Computed values

formula; symmetry; system; method; remark; result
Cu; Fm-3m, No. 225; Ir solute; PBEsol on r2SCAN geometries; the same calculation in r2SCAN missed its lab check on differences between solutes; equilibrium activation energy of diffusion by vacancies, from its most stable site 2.77 eV
Al; Fm-3m, No. 225; S substituting for Al at an intrinsic stacking fault (ISF) on (111); RPBE on rescaled r2SCAN geometries (VASP); "not checked against measurements; a lower structure may be missing"; segregation energy (on the site nearest the fault plane, negative if bound) -0.276 eV
zinc-blende SiGe; F-43m; Hg on Si's site, an ordered alloy, in its lowest form at each charge; HSE06; not checked against measurements; "transition level above the valence band top at a hydrostatic volume change of -1.5% (-1/-2) 0.636 eV; transition level above the valence band top at a hydrostatic volume change of +1.5% (-1/-2) 0.628 eV; transition level above the valence band top at -2% biaxial strain in the (001) plane in the most favourable orientation (-1/-2) 0.608 eV; transition level above the valence band top at +2% biaxial strain in the (001) plane in the most favourable orientation (-1/-2) 0.538 eV; transition level above the valence band top at -1% strain under uniaxial stress along [110] in the most favourable orientation (-1/-2) 0.611 eV; transition level above the valence band top at +1% strain under uniaxial stress along [110] in the most favourable orientation (-1/-2) 0.614 eV"
gaseous SbF2Br⁺; -; doublet, cation of: bromodifluoroantimony; ωB97X-D3(BJ); -; "Hirshfeld charge on the Sb atom 0.94 e; Hirshfeld charge on each F atom -0.18 e; Hirshfeld charge on the Br atom 0.42 e; Hirshfeld spin population on the Sb atom 0.01; Hirshfeld spin population on each F atom 0.01; Hirshfeld spin population on the Br atom 0.98"
amorphous InGaZnO4 cooled from the melt at 270 K/ps; -; "In atom (bonded to 6 O; to 5 O without the defect; 2.63 Å from the defect) at interstitial H (charge -1; as a hydroxyl; nearest metals Zn at 2.6 Å, In at 2.6 Å, In at 2.7 Å, Ga at 3.0 Å and In at 3.4 Å)"; LAK on r2SCAN geometries; "such values missed their lab check, which had only other elements; a learned potential made the glass; metals trap two of the electrons, and in HSE06 such forms are almost never as stable as charge +1"; quadrupole coupling C_Q of ¹¹⁵In 62 MHz
rhombohedral GeTe; -; Mg at the Ge position (Mg_Ge), each chemical potential set to the energy per atom of the pure element; r2SCAN+rVV10 with HSE06 band edges; not checked against measurements; "formation energy with Fermi level in mid gap -1.61 eV; most stable charge with Fermi level in mid gap 0.00 e"
OH-covered bixbyite Y2O3(111), bridging OH site density 3.1 per nm²; -; reaction O-H* + HfCl4 → O-HfCl3* + HCl (first ligand exchange), slab model with a 1.94 nm² lateral cell; r2SCAN+rVV10; not checked against measurements; adsorption energy before reaction (negative if bound) -3.66 eV
e + SiH2(NiPr2) → NiPr2 + SiH2+ + 2e (dissociative ionization, gas phase); -; -; B2GP-PLYP-D3(BJ)//ωB97X-D3(BJ); not checked against measurements; thermochemical threshold energy at 0 K 11.90 eV